DFT results

MACE-MPA-0 (machine-learned potential) predicts that Os2Fe4GaSn in Amm2 (under biaxial strain of -1.2% in the (010) plane) has an energy relative to the unstrained cell of 3.041 meV/atom and a mean in-plane stress, positive in tension of -3.015 GPa.
PET-OMat-S (machine-learned potential) predicts that GeFe2O4 in Fd-3m (-3% biaxial strain in the (111) plane, other dimensions held) has an energy relative to the unstrained cell of 22.70 meV/atom and a mean in-plane stress, positive in tension of -11.46 GPa.
r2SCAN meta-GGA predicts that Ga7P4Sb3 in R3m (under biaxial strain of -0.75% in the (11-20) plane) has an energy relative to the unstrained cell of 1.248 meV/atom and a mean in-plane stress, positive in tension of -1.088 GPa.
optPBE-vdW gives MoPt2Se5Te in Cm (+1.5% uniaxial strain along [010], other dimensions held) an energy relative to the unstrained cell of 1.705 meV/atom and a uniaxial stress, positive in tension of 1.559 GPa.
SevenNet-0 (machine-learned potential) predicts that FeCo5Ga2 in I4/mmm (under uniaxial strain of +2% in the [100] direction, other dimensions fixed) has an energy relative to the unstrained cell of 3.636 meV/atom and a uniaxial stress, positive in tension of 4.908 GPa.
PET-OMAD-S (machine-learned potential) predicts that CdNb2O6 in C2/m (-2.4% biaxial strain in the (001) plane) has an energy relative to the unstrained cell of 10.55 meV/atom and a mean in-plane stress, positive in tension of -5.270 GPa.
MACE-MPA-0 (machine-learned potential) predicts that URhGa5 in P4/mmm (under uniaxial strain of +2.4% in the [100] direction, other dimensions fixed) has an energy relative to the unstrained cell of 6.131 meV/atom and a uniaxial stress, positive in tension of 4.344 GPa.
SOGGA11 gives Ca4Mg4Si3Ge in I4mm (+1.5% biaxial strain in the (001) plane) an energy relative to the unstrained cell of 2.432 meV/atom and a mean in-plane stress, positive in tension of 1.095 GPa.
PET-OMat-S (machine-learned potential) gives W2MnPtNi2 in P4mm (+1.6% biaxial strain in the (100) plane) an energy relative to the unstrained cell of 4.114 meV/atom and a mean in-plane stress, positive in tension of 3.507 GPa.
MACE-MPA-0 (machine-learned potential) predicts that Zr4NO in I41md (-3% uniaxial strain along [001]) has an energy relative to the unstrained cell of 9.926 meV/atom and a uniaxial stress, positive in tension of -6.483 GPa.
r2SCAN meta-GGA gives SrCaMg4Al4N8 in P1 (under biaxial strain of +2.25% in the (001) plane) an energy relative to the unstrained cell of 10.17 meV/atom and a mean in-plane stress, positive in tension of 5.953 GPa.
PET-OMAD-S (machine-learned potential) gives Cr2Ir in Fd-3m (under biaxial strain of -0.5% in the (001) plane) an energy relative to the unstrained cell of 0.833 meV/atom and a mean in-plane stress, positive in tension of -2.181 GPa.
PET-OMat-S (machine-learned potential) predicts that LiLuO2 in I41/amd (under biaxial strain of +1.5% in the (110) plane) has an energy relative to the unstrained cell of 3.528 meV/atom and a mean in-plane stress, positive in tension of 3.156 GPa.
r2SCAN+SOC gives tetragonal indium monotelluride in I4/mcm ((100) plane strained biaxially by -2.4%, remaining dimensions unchanged) an energy relative to the unstrained cell of 7.713 meV/atom and a mean in-plane stress, positive in tension of -1.633 GPa.
PET-MAD-S 1.6 (machine-learned potential) gives Pt2NiSi3 in R3m (under biaxial strain of -1% in the (11-20) plane) an energy relative to the unstrained cell of 1.535 meV/atom and a mean in-plane stress, positive in tension of -1.628 GPa.
rVV10 predicts that SrPbGe2O6 in Fm-3m (uniaxial strain ε = +0.75% along [111]) has an energy relative to the unstrained cell of 0.565 meV/atom and a uniaxial stress, positive in tension of 2.237 GPa.